Computed values

Formula & Symmetry & Case & experiment & Functional & Result \\
\hline
Co₂RhSi & R-3m & - & - & r2SCAN & density 8.46 g/cm³; energy above competing phases 38 meV/atom; cohesive energy 5.29 eV/atom; states at Fermi level 0.63 per eV per atom \\
Y₃N & P6₃/mmc & - & - & r2SCAN & density 4.84 g/cm³; energy above competing phases 70 meV/atom; cohesive energy 5.20 eV/atom; states at Fermi level 0.53 per eV per atom \\
Mn₃Si₆O₁₆ & P1 & - & - & r2SCAN+U+rVV10 & density 3.15 g/cm³; energy above competing phases 36 meV/atom \\
PtWSe₄ & P312 & - & - & r2SCAN+rVV10 & density 8.65 g/cm³; energy above competing phases 24 meV/atom; cohesive energy 4.73 eV/atom \\
millerite (NiS) & R3m & - & density 5.374 g/cm³ (rhombohedral, calculated from X-ray cell), cohesive energy 4.12 eV per atom (millerite) & r2SCAN+rVV10 & density 5.52 g/cm³; cohesive energy 4.47 eV/atom; states at Fermi level 0.406 per eV per atom \\
LaCoInO5 & R3 & - & - & r2SCAN+U & density 6.77 g/cm³; energy above competing phases 78 meV/atom \\
Th₃IrO₄H₅ & P4/mmm & - & - & r2SCAN+rVV10 & density 10.87 g/cm³; cohesive energy 6.03 eV/atom; states at Fermi level 0.019 per eV per atom \\
ordered Co₃Ge₀.₅Si₀.₅ & P4/mmm & - & - & r2SCAN & density 8.58 g/cm³; energy above competing phases 15 meV/atom; cohesive energy 4.74 eV/atom; states at Fermi level 0.46 per eV per atom \\
SrPdSc2O6 & P21/c & - & - & r2SCAN & density 4.78 g/cm³; cohesive energy 5.81 eV/atom \\
CuSi₂N₃ & Cmc2₁ & - & - & r2SCAN & density 4.52 g/cm³; cohesive energy 5.46 eV/atom \\
CoTcO₃ & R-3 & - & - & r2SCAN+U & density 6.30 g/cm³; energy above competing phases 20 meV/atom \\
Ca₃TiOS₄ & P-1 & - & - & r2SCAN & density 2.73 g/cm³; energy above competing phases 67 meV/atom; cohesive energy 5.22 eV/atom \\
Nb₂SiO₇ & Cmcm & spin-paired calculation & - & r2SCAN+rVV10 & density 4.28 g/cm³; cohesive energy 6.71 eV/atom \\
HfGeAs2 & P21/m & - & - & r2SCAN+rVV10 & density 8.52 g/cm³; energy above competing phases 49 meV/atom; cohesive energy 4.83 eV/atom; states at Fermi level 0.08 per eV per atom \\
Ge₅RuO₁₂ & Cmmm & - & - & r2SCAN & density 6.34 g/cm³; energy above competing phases 13 meV/atom; cohesive energy 5.02 eV/atom \\
rock-salt scandium monoantimonide & Fm-3m & - & cohesive energy 774 kJ/mol, or 4.01 eV per atom (heats of formation) & r2SCAN & density 5.44 g/cm³; energy above competing phases -209 meV/atom; cohesive energy 4.41 eV/atom; states at Fermi level 0.14 per eV per atom \\